DFT results

Within r²SCAN+rVV10, TaTi3Si2Ge2 (Pmmm) (+4.5% uniaxial strain along [010]) is found to have an electronic density of states near the Fermi level (within about 0.2 eV) of 0.531 states/eV per atom.